Rb2Ag2GeS4 (space group C2/c) was studied in HSE06, where its computed widest DOS gap near the Fermi level EF equals 3.059 eV and its computed gap between the highest occupied and lowest unoccupied levels equals 3.059 eV.

Sn on the Ta site (SnTa) in TaSi₂ (space group P3₁12) (1 out of 9) was studied in r²SCAN, where its energy of substitution equals 5.7 eV.